Calculated properties

| Formula | Space group | Case | Method | Remark | Result |
|---|---|---|---|---|---|
| Ge | - | point defect B(Ge), charge -1, no free-carrier scattering, 1e20 defects/cm³ | PBEsol (partly with r2SCAN force constants) + T-matrix and Boltzmann transport | the same calculation in r2SCAN missed its lab check on dopants that give free carriers; from a small supercell, whose images affect the defect strongly; the host's gap nearly or wholly closes in this functional | defect contribution to the mean phonon scattering rate at 0.5 THz 0.013 ns⁻¹; defect contribution to the mean phonon scattering rate at 1 THz 0.25 ns⁻¹; defect contribution to the mean phonon scattering rate at 1.5 THz 2.3 ns⁻¹; defect contribution to the mean phonon scattering rate at 2 THz 17 ns⁻¹; defect contribution to the mean phonon scattering rate at 3 THz 60 ns⁻¹; defect contribution to the mean phonon scattering rate at 4 THz 20 ns⁻¹ |
| zinc-blende GaSb | F-43m | H on Sb's site, charge -2, H relaxed off the site, like an interstitial beside a vacancy, no free-carrier scattering, 1e20 defects/cm³ | r2SCAN + T-matrix and Boltzmann transport | this method missed its lab check on dopants that give free carriers; the defect's scattering is probably a little low; rough, as an atom is too loosely held to be harmonic | defect contribution to the mean phonon scattering rate at 0.5 THz 1.0 ns⁻¹; defect contribution to the mean phonon scattering rate at 1 THz 110 ns⁻¹; defect contribution to the mean phonon scattering rate at 1.5 THz 120 ns⁻¹; defect contribution to the mean phonon scattering rate at 2 THz 100 ns⁻¹; defect contribution to the mean phonon scattering rate at 3 THz 140 ns⁻¹ |
| beta-Ga2O3 | C2/m | Mg on Ga's site, octahedral Ga site, charge -1, no free-carrier scattering, 1e20 defects/cm³ | HSE06 (partly with r2SCAN force constants) + T-matrix and Boltzmann transport | the same calculation in r2SCAN missed its lab check on dopants that give free carriers; the defect's scattering is probably a little low; the longest shear waves are probably too slow | defect contribution to the mean phonon scattering rate at 1 THz 0.055 ns⁻¹ |
| alpha-Al2O3 | - | point defect Re(Al), charge +1, 3 unpaired electrons, no free-carrier scattering, 1e20 defects/cm³ | r2SCAN + T-matrix and Boltzmann transport | this method missed its lab check on dopants that give free carriers; the defect's scattering is probably a little low; leaves out scattering by the defect's spin or reorientation | defect contribution to the mean phonon scattering rate at 2 THz 4.0 ns⁻¹; defect contribution to the mean phonon scattering rate at 3 THz 42 ns⁻¹; defect contribution to the mean phonon scattering rate at 4 THz 390 ns⁻¹; defect contribution to the mean phonon scattering rate at 6 THz 160 ns⁻¹; defect contribution to the mean phonon scattering rate at 8 THz 120 ns⁻¹; defect contribution to the mean phonon scattering rate at 12 THz 130 ns⁻¹ |
| zinc-blende BP | - | point defect Ti(B), charge +1, Ti relaxed off the site, no free-carrier scattering, 1e20 defects/cm³ | HSE06 (partly with r2SCAN force constants) + T-matrix and Boltzmann transport | the same calculation in r2SCAN missed its lab check on dopants that give free carriers; from a small supercell, whose images affect the defect strongly | defect contribution to the mean phonon scattering rate at 1.5 THz 0.19 ns⁻¹; defect contribution to the mean phonon scattering rate at 2 THz 0.65 ns⁻¹; defect contribution to the mean phonon scattering rate at 3 THz 4.4 ns⁻¹; defect contribution to the mean phonon scattering rate at 4 THz 34 ns⁻¹; defect contribution to the mean phonon scattering rate at 6 THz 190 ns⁻¹; defect contribution to the mean phonon scattering rate at 8 THz 170 ns⁻¹ |
| 4H-SiC | P63mc | point defect As(C), 4H polytype, hexagonal (h) C site, charge +1, no free-carrier scattering, 1e20 defects/cm³ | PBEsol (partly with r2SCAN force constants) + T-matrix and Boltzmann transport | the same calculation in r2SCAN missed its lab check on dopants that give free carriers; the defect's scattering is probably a little low | defect contribution to the mean phonon scattering rate at 2 THz 0.62 ns⁻¹; defect contribution to the mean phonon scattering rate at 3 THz 5.0 ns⁻¹; defect contribution to the mean phonon scattering rate at 4 THz 44 ns⁻¹; defect contribution to the mean phonon scattering rate at 6 THz 170 ns⁻¹; defect contribution to the mean phonon scattering rate at 8 THz 95 ns⁻¹; defect contribution to the mean phonon scattering rate at 12 THz 84 ns⁻¹ |
| zinc-blende GeSi | - | point defect Zn(Si), ordered model, charge -2, no free-carrier scattering, 1e20 defects/cm³ | PBEsol (partly with r2SCAN force constants) + T-matrix and Boltzmann transport | the same calculation in r2SCAN missed its lab check on dopants that give free carriers; the real, disordered material conducts heat much less well | defect contribution to the mean phonon scattering rate at 0.5 THz 0.017 ns⁻¹; defect contribution to the mean phonon scattering rate at 1 THz 0.34 ns⁻¹; defect contribution to the mean phonon scattering rate at 1.5 THz 3.3 ns⁻¹; defect contribution to the mean phonon scattering rate at 2 THz 110 ns⁻¹; defect contribution to the mean phonon scattering rate at 3 THz 70 ns⁻¹; defect contribution to the mean phonon scattering rate at 4 THz 58 ns⁻¹ |
| zinc-blende GaP | F-43m | B on P's site, charge -2, no free-carrier scattering, 1e20 defects/cm³ | PBEsol (partly with r2SCAN force constants) + T-matrix and Boltzmann transport | the same calculation in r2SCAN missed its lab check on dopants that give free carriers; the defect's scattering is probably a little low | defect contribution to the mean phonon scattering rate at 0.5 THz 0.0019 ns⁻¹; defect contribution to the mean phonon scattering rate at 1 THz 0.039 ns⁻¹; defect contribution to the mean phonon scattering rate at 1.5 THz 0.20 ns⁻¹; defect contribution to the mean phonon scattering rate at 2 THz 1.9 ns⁻¹; defect contribution to the mean phonon scattering rate at 3 THz 42 ns⁻¹ |
| wurtzite ZnO | P63mc | B on Zn's site, charge +1, no free-carrier scattering, 1e20 defects/cm³ | PBEsol (partly with r2SCAN force constants) + T-matrix and Boltzmann transport | the same calculation in r2SCAN missed its lab check on dopants that give free carriers; the defect's scattering is probably a little low; the longest shear waves are probably too slow | defect contribution to the mean phonon scattering rate at 0.5 THz 0.063 ns⁻¹; defect contribution to the mean phonon scattering rate at 1 THz 0.71 ns⁻¹ |
| cubic diamond (C) | - | point defect Cl(C), charge +1, no free-carrier scattering, 1e20 defects/cm³ | PBEsol (partly with r2SCAN force constants) + T-matrix and Boltzmann transport | the same calculation in r2SCAN missed its lab check on dopants that give free carriers; from a small supercell, whose images affect the defect strongly; the force constants are rough | defect contribution to the mean phonon scattering rate at 4 THz 2.4 ns⁻¹; defect contribution to the mean phonon scattering rate at 6 THz 18 ns⁻¹; defect contribution to the mean phonon scattering rate at 8 THz 120 ns⁻¹; defect contribution to the mean phonon scattering rate at 12 THz 380 ns⁻¹; defect contribution to the mean phonon scattering rate at 16 THz 220 ns⁻¹; defect contribution to the mean phonon scattering rate at 24 THz 130 ns⁻¹ |
| GaN | - | point defect Mo(Ga), charge +1, 2 unpaired electrons, no free-carrier scattering, 1e20 defects/cm³ | HSE06 (partly with r2SCAN force constants) + T-matrix and Boltzmann transport | the same calculation in r2SCAN missed its lab check on dopants that give free carriers; the defect's scattering is probably a little low; leaves out scattering by the defect's spin or reorientation; from a small supercell, whose images affect the defect strongly | defect contribution to the mean phonon scattering rate at 1 THz 0.066 ns⁻¹; defect contribution to the mean phonon scattering rate at 1.5 THz 0.39 ns⁻¹; defect contribution to the mean phonon scattering rate at 2 THz 1.7 ns⁻¹; defect contribution to the mean phonon scattering rate at 3 THz 47 ns⁻¹; defect contribution to the mean phonon scattering rate at 4 THz 74 ns⁻¹; defect contribution to the mean phonon scattering rate at 6 THz 31 ns⁻¹ |
| bixbyite In2O3 | Ia-3 | O vacancy, neutral, 1e20 defects/cm³ | PBEsol (partly with r2SCAN force constants) + T-matrix and Boltzmann transport | the same calculation in r2SCAN missed its lab check; a lower structure may have been missed; this charge state may not be the stable one | defect contribution to the mean phonon scattering rate at 0.5 THz 0.11 ns⁻¹; defect contribution to the mean phonon scattering rate at 1 THz 3.3 ns⁻¹; defect contribution to the mean phonon scattering rate at 1.5 THz 110 ns⁻¹; defect contribution to the mean phonon scattering rate at 2 THz 53 ns⁻¹; defect contribution to the mean phonon scattering rate at 3 THz 65 ns⁻¹; defect contribution to the mean phonon scattering rate at 4 THz 49 ns⁻¹ |